Calculated properties

| formula | case | theory | remark | result |
|---|---|---|---|---|
| polar orthorhombic (space group No. 29) HfO2 with Al on 6.25% of cation sites, compensating V_O on 1.56% and uncompensated V_O on 3.12% of O sites | fully relaxed, single Hf30Al2O61 SQS | DFT-r2SCAN | not checked against measurements | a-axis lattice parameter 5.227 Å; b lattice parameter 5.001 Å; cell parameter c 5.025 Å |
| diamond(100) slab with F surface coverage of 15.8 atoms per square nanometre, built from the bare (2×1) surface with symmetric dimers | reaction 1/2 F2(g) → F(surface), periodic surface cell, 1.01 nm² in area | r2SCAN+rVV10 | this method missed its lab check on metals; r2SCAN+rVV10's magnetism here may be an artefact | average reaction energy from zero to this coverage -3.81 eV; average reaction energy from 11.9 per nm² to this coverage -3.64 eV |
| a-SiO2 (4.1 OH/nm²) | reaction O-H* + MoO2Cl2 → O-MoO2Cl* + HCl at a full inhibitor layer of pivalic acid (bound by tBuCOOH + OH* → C5H9O2* + H2O; 2.8 per nm²), less one molecule per cell,, lateral cell area 1.45 nm², under 10 Pa of gas | transition-state theory on ωB97M-V//r2SCAN+rVV10 | not checked against measurements; one patch of a glass that a learned potential made; the slab has a lower form; with estimated vibrations | activation energy for reaction out of the adsorbed state from the Arrhenius equation at 400 °C 0.76 eV; decadic logarithm of the rate coefficient in s⁻¹ for reaction out of the adsorbed state at 400 °C 7.6; log10 of the back-reaction rate constant in s⁻¹ at 400 °C 10.2; log10 of the reaction probability at 400 °C -5.4 |
| Cl atom elimination from InCl2(OSiH3) upon gas-phase electron capture to leave the InCl(OSiH3)⁻ anion | - | ωB97M-V//ωB97X-D3(BJ) | not checked against measurements | Eth (thermochemical, 0 K) 0.39 eV |
| HF2⁻-induced splitting of the Si–N bond of the water-solvated silicon nitride cluster Si(OH)3-NH2 | 3 additional explicit H₂O, etchant at 1 mol L⁻¹, associative reaction path | B3LYP-D4/C-PCM | this method missed its lab check; ωB97M-V's Si-N barriers are far below those from measured etch rates | Gibbs free energy increase at 25 °C between the two points that define the ωB97M-V barrier 28.2 kJ/mol |
| O atom elimination from WOF upon gas-phase electron capture to leave the WF⁻ anion | - | B2GP-PLYP-D3(BJ)//ωB97X-D3(BJ) | not checked against measurements | Eth (thermochemical, 0 K) 6.71 eV |
| hydroxylated monoclinic ZrO2(-111), with 4.5 bridging OH per nm² | reaction [C6H6N]* + Ru(EtCp)2 → EtCp* + [C6H6N]Ru(EtCp)* (Ru(EtCp)2 = bis(ethylcyclopentadienyl)ruthenium) at a full inhibitor layer of aniline (bound by aniline + OH* → C6H6N* + H2O; 2.3 per nm²), 1.33 nm² cell | ωB97M-V//r2SCAN+rVV10 | not checked against measurements | energy change of reaction from isolated reactants to adsorbed products 0.98 eV |
| Hf(MeCp)2Me(OMe) adsorbed on 4H-SiC(0001), with one OH on each top Si atom | molecularly adsorbed at 0.56 per nm² | r2SCAN+rVV10 | not checked against measurements; an idealized termination | adsorption energy (negative if bound) -0.76 eV |